Simulation summary

TiN(111), with a full layer of NH in the places of the next N, reaction N-H* + MoCl5 → N-MoCl4* + HCl, 0.93 nm² cell by r²SCAN+rVV10 (remark: this method missed its lab check on barriers; a lower path may exist; crowded by its periodic images; the adsorbed molecule is an ion) → ΔE‡ (from the adsorbed state) 1.45 eV
cleavage of bromine from surface-bound SiH2Br, with SiH2 and Br both staying adsorbed, on NbSi2(10-12) terminated by silicon by r²SCAN+rVV10//rev-vdW-DF2 (remark: not checked against measurements) → ΔEr (each adsorbed species calculated separately) -0.63 eV
α-cristobalite SiO2(101) with 4.9 Q³ silanols/nm², adsorbed product of the step O-H* + HfCp(NMe2)3 → O-Hf(NMe2)3* + CpH, at a coverage of 0.61/nm² by r²SCAN on r²SCAN+rVV10 geometries (remark: the product may have lower forms) → adsorbate-induced vacuum level shift relative to the adsorbate-free surface -0.42 eV
gaseous ZnCl2 in the saturated vapor over solid ZnCl2, framework structure, space group I-42d, 2 formula units per primitive cell by PBE0-D4//rev-vdW-DF2 (remark: the same calculation in rev-vdW-DF2 missed its lab check on differences between like compounds; melting and decomposition are ignored) → mol. frac. at temp. where VP is 1 Torr 0.99
AlN with dual cation substitution by Zn (8.33%) and Si (8.33%) in the layered-hexagonal (h-BN-type) phase, layers held planar, -3% biaxial strain relative to the wurtzite phase's (0001) plane, one Al40Zn4Si4N48 SQS cell by r²SCAN+rVV10 → effective CN of Al 3.2, mean bond distance of Al to its bonded neighbours 1.769 angstrom, effective CN of Zn 3.1, mean bond distance of Zn to its bonded neighbours 1.842 angstrom, effective CN of Si 3.1, mean bond distance of Si to its bonded neighbours 1.654 angstrom
pristine NiSi(010) in the Pnma setting with b as the smallest lattice parameter, C atom (in C8H13Pt; bonded to 3 C and Pt) of reacted Pt(MeCp)Me3 (split into C8H13Pt (on Si) and CH3 (on Si)), at a coverage of 0.89/nm² by r²SCAN+rVV10 (remark: the thin slab distorts; the surface is metastable, as it has a lower form; other products may be lower) → min. C-C bond distance 1.42 angstrom, length of the longest carbon–carbon bond 1.49 angstrom, bond length d(C-Pt) 2.42 angstrom, height along the surface normal, measured from the adsorbate-free slab's topmost heavy atom 4.2 angstrom
gas-phase reaction between GeCl4 and CH3 yielding GeCl3 and CH3Cl by abstraction by transition-state theory with Eckart tunneling on ωB97M-V//ωB97X-D3(BJ) → log₁₀ reaction probability per collision (100 °C, high-pressure limit) -13.5, log₁₀ reaction probability per collision (200 °C, high-pressure limit) -11.4, log₁₀ reaction probability per collision (300 °C, high-pressure limit) -10.0, log₁₀ reaction probability per collision (400 °C, high-pressure limit) -9.1
gaseous Sc(MeCp)3, name: tris(methylcyclopentadienyl)scandium by ωB97M-V//ωB97X-D3(BJ) → C 2p AO contribution to the ionized MO (vertical ionization) 98 %, root-mean-square (RMS) radius of the orbital from which the electron is removed in vertical ionization 2.8 angstrom